S₆SrTe₃ [No. 36] by r2SCAN+rVV10 -> ΔE_hull 79 meV per atom, cohesive energy (E_coh) 3.23 eV per atom, crystal density 4.21 g/cm3, formation enthalpy with spin-orbit coupling -0.432 eV per atom